Calculated properties

| crystal | space group | case | method | remark | result |
|---|---|---|---|---|---|
| initially bare amorphous InGaZnO4, then modified (O replaced by 2 Cl: 0.9 per nm²) | - | recoil ejection of ZnCl from the surface, kick along the outward normal to the group ZnCl as a whole with ligands that it shared with its neighbours, which has 2 Zn-O, 1 Zn-Cl and 1 Cl-Zn bonds to the surface and whose Zn lies 1.37 Å below the highest atom, 1.16 nm² cell at 0 K | HSE06 on r²SCAN geometries | not checked against measurements; a learned potential made the glass | energy cost of removing a neutral ZnCl group with both fragment and surface held rigid 6.51 eV |
| C | Fd-3m | Rh on C's site, charge 0, spin 1/2, about C3v symmetry, nucleus: Rh with 12 C at 1.83 to 2.57 Å, part of the defect, 1.83 Å from the atom with the most spin | HSE06 | - | site spin magnetisation (Voronoi-cell integration) 0.288 electrons; s-orbital spin population in the atom's PAW sphere 0.002 electrons; spin-up minus spin-down p occupation in the atom's PAW sphere 0.095 electrons; atomic d spin population ρd (PAW sphere) 0.186 electrons |
| amorphous In-Ga-Zn-O (In:Ga:Zn = 2:3:1) | - | In atom (bonded to 5 O; to 6 O without the defect; 2.81 Å from the defect) at interstitial H (charge -1; as H on metal; nearest metals In at 1.9 Å, In at 1.9 Å, In at 2.8 Å, Ga at 3.0 Å and Ga at 3.1 Å) | HSE06 on r²SCAN geometries | such values missed their lab check, which had only other elements; a learned potential made the glass; usually not the lowest form at this charge; includes a lasting rearrangement of the glass | ¹¹⁵In quadrupolar coupling constant C_Q 232 MHz |
| AlSc | #221 | free-standing [111] NW (diameter 1 nm), wire stoichiometry Al₁₂Sc₁₂, 24 atoms in the 1D unit cell, temperature 300 K, axial current flow | PBEsol on rescaled r²SCAN geometries | not checked against measurements; partly reconstructed from the ideal cut | ballistic Landauer conductance at μ − EF = -0.2 eV 1.69 G₀; ballistic Landauer conductance at μ − EF = -0.1 eV 1.75 G₀; ballistic Landauer conductance at μ − EF = +0.1 eV 1.55 G₀; ballistic Landauer conductance at μ − EF = +0.2 eV 1.39 G₀ |
| NV | #187 | La impurity, chemical-potential range limited by precipitation of the pure elements or by vacancies forming spontaneously, without other compounds as competing phases | RPBE on r²SCAN geometries | the same calculation in r2SCAN missed its lab check; this route is in doubt | equilibrium activation energy for diffusion by the V vacancy mechanism, relative to its most stable site (V-rich limit) 5.20 eV; equilibrium Ea for V-vacancy-assisted diffusion from the ground-state site, N-rich 3.25 eV |
| near-interface V_Al in a pseudomorphic Al₀.₅Ga₀.₅N/GaN(0001) heterostructure | - | 4.1 Å deep on the Al₀.₅Ga₀.₅N side of interface 1 with Ga-polar (0001) GaN, 4 N neighbours | HISS | one site in one model; shallow levels aren't counted; the defect moves or rebonds away from this site; a broken-symmetry spin state | equilibrium trap charge state with the Fermi level at Ev of GaN 4 e; stable charge state for the Fermi level at the GaN conduction band minimum -3 e |
| the gas-phase protolysis AlH(CH3)2 + CH3SH → Al(CH3S)(CH3)2 + H2 | - | - | CCSD(T)//ωB97X-D3(BJ) | the same calculation in ωB97M-V missed its lab check on activation energies | singlet TS enthalpy relative to isolated reactants (T = 298 K) -3.5 kJ/mol |
| Ta | Im-3m | Br trapped at a vacancy, Br next to 11 Ta, including the vacancy's formation, Br taken from Br2 gas | r2SCAN | not checked against measurements | energy of solution ΔE_sol (ZPE not included) 2.03 eV; heat of solution with zero-point correction 2.04 eV |
| NH₂/NH-terminated β-Si₃N₄(0001) (6.0 NH₂ nm⁻², 6.0 NH nm⁻²) | - | band of the scissor of NH2 bonded to Si (one mode per cell) at the reacting site after the step N-H* + HfCl4 → N-HfCl3* + HCl, simulation cell of 1.5 nm² | r²SCAN+rVV10 | not checked against measurements; the product may have lower forms | surface-normal component of the infrared intensity per cell 25 km/mol |
| amorphous In-Ga-Zn-O (In:Ga:Zn = 2:1:2) | - | O atom (neighbours Ga at 1.93 Å (which has 3 O), In at 2.06 Å (5 O), In at 2.08 Å (4 O); 2.99 Å from the defect) at an O vacancy (charge 0; the missing O was bonded to 1 In, 1 Ga and 1 Zn; nearest metals Ga at 1.7 Å, Zn at 1.8 Å, Zn at 2.6 Å, In at 2.9 Å and Ga at 3.7 Å), spectral broadening 1 eV, measured ZnO peak used as the energy calibration standard | r²SCAN with a full core hole | such values missed their lab check; a learned potential made the glass | O K-edge absorption threshold (taken at a cross-section of 0.25 Mb) 531.15 eV; intensity-weighted mean energy of the O K-edge absorption (528–548 eV) 538.27 eV; energy of the 1st of 2 peaks in the oxygen K-edge X-ray absorption spectrum 534.7 eV; position of the 2nd of 2 oxygen K-edge absorption peaks 539.0 eV |
| zinc-blende GeSi | - | substitutional Nb impurity at the Si site, an ordered alloy, charge 0, spin 1/2, about D2d symmetry, nucleus: Si with 4 Ge at 2.39 to 2.40 Å, 7.85 Å from the atom with the most spin, mean of 8 alike | HSE06 | the isotropic part lacks core polarization | ²⁹Si principal hyperfine coupling constant (smallest in magnitude) -0.56 MHz; middle principal silicon-29 HFC value by magnitude -0.79 MHz; largest-magnitude principal value of the ²⁹Si hyperfine tensor -0.85 MHz |
| ligand redistribution WH₂(O)F₂(g) + SiH₄(g) → WH₃(O)F(g) + SiH₃F(g) | - | - | transition-state theory with Eckart tunneling on r²SCAN-D4//ωB97X-D3(BJ) (ωB97X-V for some structures) | not checked against measurements | log10 k at 100 °C (high-pressure limit, k in cm³ molecule⁻¹ s⁻¹) -19.0; log10 k at 200 °C (high-pressure limit, k in cm³ molecule⁻¹ s⁻¹) -17.8; log10 k at 300 °C (high-pressure limit, k in cm³ molecule⁻¹ s⁻¹) -17.0; log10 k at 400 °C (high-pressure limit, k in cm³ molecule⁻¹ s⁻¹) -16.5 |
| the gas-phase ligand exchange Pt(CH3)2(cod) + SiH3N(CH3)2 → Pt(N(CH3)2)(CH3)(cod) + SiH3CH3 | - | cod: 1,5-cyclooctadiene | ωB97M-V//ωB97X-D3(BJ) | not checked against measurements | ΔH_rxn at 298 K 52.5 kJ/mol; free enthalpy of reaction ΔrG at 100 °C and 1 bar 63.7 kJ/mol; free enthalpy of reaction ΔrG at 200 °C and 1 bar 66.9 kJ/mol; free enthalpy of reaction ΔrG at 300 °C and 1 bar 70.1 kJ/mol; free enthalpy of reaction ΔrG at 400 °C and 1 bar 73.3 kJ/mol |
| hydroxylated monoclinic HfO2(-111), with 2.3 terminal OH and 2.3 bridging OH per nm² | - | band of the O-H stretch of hydrogen-bonded OH bonded to two Hf (one mode per cell) at the reacting site before the step OH* + MeSO3H → O3SMe* + H2O, 1.3 nm² cell | rev-vdW-DF2 | not checked against measurements | surface-normal component of the infrared intensity per cell 38 km/mol |
| oxygen vacancy in amorphous indium–gallium–zinc oxide (In:Ga:Zn atomic ratio 1:4:1) | - | mean of the values at the individual sites | HISS | a learned potential made the glass; not checked against measurements | Em,min for one vacancy hop, q = +2 0.72 eV |
| reaction TiCpCl3* + SiI3* → TiCpCl2* + SiClI3* on Si/Ti-terminated Ti5Si3(0001) | - | - | optB88-vdW//rev-vdW-DF2 | the same calculation in rev-vdW-DF2 missed its lab check; the program warned about an electronic state; the path may rise further; a much lower path may exist; only an estimate, as no saddle converged; further bonds break past the saddle | barrier height from the separately adsorbed reactants 1.75 eV |